DFT results

| compound | system | theory | remark | IR intensity per cell summed over both in-plane directions [km/mol] |
|---|---|---|---|---|
| hydroxylated α-Al₂O₃(0001) slab bearing 15.3 bridging OH per square nanometer of surface | band of the O-H stretch of weakly hydrogen-bonded OH bonded to two Al (the higher in wavenumber of 2 such; one mode per cell) at the reacting site before the step O-H* + O-SiMe2(NMe2)* → (O)2SiMe2* + HNMe2 (earlier: SiMe2(NMe2)2 binds at O-H and loses NMe2 as HNMe2), computational cell 1.4 nm² in area | DFT (PBEsol) | not checked against measurements; rough, from few k-points | 15 |